RPBE//rev-vdW-DF2 gives N2H4* → NH2NH* + H* on Mo(110) already carrying 1.7 × 10¹⁴ (CH3)3CN/cm² (supercell area of 1.75 nm²) an activation barrier from the adsorbed reactant of 0.65 eV and a reverse activation barrier from the separately adsorbed products of 1.86 eV.
PBE0-D3(BJ)//ωB97X-D3(BJ) predicts that the gas-phase ligand exchange Ni(EtCp)2 + AlH3 → NiH(EtCp) + AlH2(EtCp) (remark: not checked against measurements) has a reaction enthalpy at 298 K of 72.1 kJ/mol.
LAK on r2SCAN geometries predicts that an In atom (neighbours O at 2.09, 2.16, 2.18, 2.35 and 2.39 Å; nearest metal In at 3.15 Å; 2.32 Å from the defect) at an O vacancy (charge +1; the missing O was bonded to 3 In and 1 Ga; nearest metals In at 2.3 Å, Ga at 2.3 Å, In at 2.4 Å, In at 2.5 Å and In at 3.6 Å) in low-density a-InGaZnO4 (ρ = 4.75 g/cm³) (remark: a learned potential made the glass; this form is never the stable one in HSE06) has a net s spin on the atom (in its PAW sphere) of 0.037 electrons, a net p spin on the atom (in its PAW sphere) of 0.040 electrons and a net d spin on the atom (in its PAW sphere) of 0.009 electrons.
RPBE//rev-vdW-DF2 predicts that the reaction NH* → H* + N* on Sc/Si-terminated ScSi(010) (axes c < a < b) (remark: not checked against measurements; the program warned about an electronic state) has a reaction energy (each species adsorbed separately) of 0.07 eV.
RPBE//rev-vdW-DF2 predicts that Mo(HF)NF2 on Mo/N-terminated β-Mo2N(001) (remark: the same calculation in rev-vdW-DF2 missed its lab check) has a formation energy (against Mo(s), HF(g), NH3(g) and H2(g)) of -1.63 eV.
r2SCAN meta-GGA predicts that palladium on a lattice site (Pd_C) in diamond (C) (remark: this charge state isn't settled) has a Bader charge of the Pd atom (defect charge 0) of 0.49 e and a Bader charge of the Pd atom (defect charge -1) of 0.36 e.
rev-vdW-DF2 on r2SCAN+rVV10 geometries predicts that single Al atom on freestanding 1T-HfS2 monolayer with two S vacancies at nearest sites on opposite faces (remark: the same calculation in r2SCAN+rVV10 missed its lab check) has a binding energy (at its deepest site, against the free atom, positive if bound) of 2.66 eV, an energy relative to the free atom (at the transition state for passing through) of -1.76 eV, an energy relative to an adatom on the pristine sheet (at its deepest site) of -0.19 eV and an energy relative to an adatom on the pristine sheet (at the transition state for passing through) of 0.72 eV.
scalar-relativistic PBE0 gives an isolated pair of neutral La and Hg atoms (lowest electronic state found, relative to the separate atoms) (remark: not checked against measurements) an interaction energy (0.4 Å apart) of 9387.7 eV, an interaction energy (0.45 Å apart) of 6582.2 eV, an interaction energy (0.5 Å apart) of 4769.8 eV, an interaction energy (0.6 Å apart) of 2637.0 eV, an interaction energy (0.7 Å apart) of 1521.2 eV and an interaction energy (0.8 Å apart) of 922.8 eV.
TASK on r2SCAN geometries gives the antiphase boundary on (110) in AlSb (space group F-43m) (after sliding sideways from the ideal structure, under 3% tensile strain along the plane's normal, counting the work against that constant stress, repeated every 32 Å) (remark: not checked against measurements) a calculated band gap narrowing of 0.418 eV, a valence band edge relative to the perfect crystal's of 0.226 eV and a conduction band edge relative to the perfect crystal's of -0.192 eV.
transition-state theory on rev-vdW-DF2//r2SCAN+rVV10 (no better than guessing on published processes) gives the initial uptake of bis(ethylbenzene)molybdenum after the inhibitor acetic acid (100 Pa; a layer with a one-molecule gap in each cell wherever it stays) on bare Mo(110) surface relative to amorphous SiO2 with 4.1 OH nm⁻² (under 10 Pa of precursor) (remark: this method missed its lab check on sticking probabilities; first steps on ideal surfaces, not a film's selectivity; one patch of a glass that a learned potential made; the slab has a lower form; this approach missed its lab check on selectivity; uptake on SiO2 is rough) a log10 of the uptake rate on Mo(110) over that on SiO2 (150 °C) of 21.2.
r2SCAN meta-GGA gives an O atom (bonded to 3 In and 1 Ga; 2.67 Å from the defect) at interstitial H (charge -1; as H on metal; nearest metals In at 1.8 Å, In at 2.1 Å, Ga at 3.3 Å, Zn at 3.4 Å and In at 3.6 Å) in amorphous indium gallium zinc oxide with an atomic ratio of In:Ga:Zn = 2:2:1 (remark: such values missed their lab check; a learned potential made the glass; usually not the lowest form at this charge; the sign means little, as η is near 1) a quadrupole coupling C_Q of ¹⁷O of -2.05 MHz and a field-gradient asymmetry η of 0.99.
r2SCAN meta-GGA gives a Zn atom (bonded to 4 O; 3.60 Å from the defect) at an O vacancy (charge 0; the missing O was bonded to 1 In and 2 Zn; nearest metals In at 1.2 Å, Zn at 2.3 Å, Zn at 2.4 Å, In at 3.0 Å and Zn at 3.1 Å) in amorphous In-Ga-Zn oxide (In:Ga:Zn = 2:1:3) (remark: not checked against measurements; a learned potential made the glass; includes a lasting rearrangement of the glass; with the core hole its sign may differ) an initial-state Zn 1s binding-energy shift (relative to its element's mean in the defect-free film) of -0.07 eV and an initial-state Zn 1s binding-energy shift (relative to the same atom without the defect) of -0.19 eV.